DFT results

formula, symmetry, case, functional, remark, specific surface energy [J m⁻²]
Pt5Cu6Zn, Immm, "(001) surface, 5.7 Å film", r2SCAN+D3(BJ)+SOC, doubtful: it includes the strain energy of another functional's geometry, 2.43